DFT results

- CdZnGaAl2 (space group I4mm): PET-OMAD-S (machine-learned potential) ΔEf 0.1 eV/atom